## Ti6CuAl5 in Cmmm, no. 65
DFT (r2SCAN) results
first-neighbor distance r(Cu–Al): 2.71 Å
NN Al–Al separation: 2.76 Å
NN Ti–Ti separation: 2.77 Å

## CeAuN in P4/nmm
DFT (r2SCAN) results
first-neighbor distance r(Ce–N): 2.27 Å
NN Au–Au separation: 3.03 Å

## C14H10CdO6 in P2/c, no. 13
r2SCAN+rVV10 results
first-neighbor distance r(H–O): 0.98 Å
first-neighbor distance r(H–C): 1.08 Å
first-neighbor distance r(C–O): 1.26 Å
NN C–C separation: 1.38 Å
first-neighbor distance r(Cd–O): 2.23 Å

## Y2Se5 in Cmcm
r2SCAN+rVV10 results
NN Se–Se separation: 2.80 Å
first-neighbor distance r(Y–Se): 2.91 Å

## Y2Cu3ZnGe4 in P-4m2, no. 115
DFT (r2SCAN) results
first-neighbor distance r(Cu–Ge): 2.34 Å
first-neighbor distance r(Zn–Ge): 2.50 Å
first-neighbor distance r(Y–Ge): 3.08 Å

## Fr5KH6 in C2/m, no. 12
r2SCAN+rVV10 results
first-neighbor distance r(K–H): 2.92 Å
first-neighbor distance r(Fr–H): 3.13 Å

## Cu7Zn4Ga in P-1
DFT (r2SCAN) results
first-neighbor distance r(Cu–Zn): 2.54 Å
first-neighbor distance r(Cu–Ga): 2.57 Å

## Ag3TiS4 in I-42m, no. 121
DFT (r2SCAN) results
first-neighbor distance r(Ti–S): 2.27 Å
first-neighbor distance r(Ag–S): 2.52 Å